First-principles data

1. w-AlN(0001) parallel-plate capacitor (NiAl(110) plates, shorted, V = 0), 8 cation planes thick, CsCl-type NiAl strained to fit the film, abrupt single-domain model, polarized from bottom to top, with one N moved from the film's outermost layer into the electrode at the top interface, one per 42 Å², neutral cell: LDA on r2SCAN+rVV10 geometries (remark: not checked against measurements; the electrode is strained by up to 6.0%; includes a slide or shear of the stack; includes the electrode's rearranging) E(N moved into electrode) − E(N on its original site) 4.10 eV